Computed values

Within r2SCAN+rVV10, Nd₃NSe₃ (Pnma) is found to have a formation energy of -2.11 eV/atom.
Within DFT (r2SCAN), Pd5AuTe (P4/mmm) is found to have a formation energy of -0.20 eV/atom.
Within r2SCAN+rVV10, MgHgTe2 (R3m) is found to have a formation energy of -0.59 eV/atom.
Ti₈N₈H (F4̄3m) (ISPIN = 1) was studied in DFT (r2SCAN), where its formation energy equals -1.69 eV/atom.
Sr2Ni12As7 (P-6) was studied in DFT (r2SCAN), where its formation energy equals -0.45 eV/atom.
ordered Mg₀.₂₅Zn₀.₇₅Te (I4̄2m) was studied in hybrid DFT (HSE06), where its formation energy equals -0.71 eV/atom.
Ba₈HfW₁₆O₅₁(TeO₃)₇ (Cm) was studied in DFT (r2SCAN), where its formation energy equals -2.36 eV/atom.
Experimentally, PrNi5 (P6/mmm) has a formation enthalpy of -161 kJ/mol (298 K, uses interpolated dissolution enthalpy for Pr, aluminium solution calorimetry). Within DFT (r2SCAN), PrNi5 (P6/mmm) is found to have a formation energy of -0.22 eV/atom.